DFT results

Calculations on the etch step (*Ge)2Ge(OH)2 + H2O(g) + H2O(g) → (*Ge)Ge(OH)3 + *GeH + H2O(g) (H2O breaking the Ge-Ge back bond, with a second H2O as the proton's relay; once the site has reacted with 1 H2O) on Ge(111) with a single hydrogen atom chemisorbed on each first-layer germanium atom (1.25 nm² surface cell) with r²SCAN+rVV10 yield a length of the newly formed Ge–O bond in the product of 1.78 Å and a length of the newly formed Ge–H bond in the product of 1.53 Å.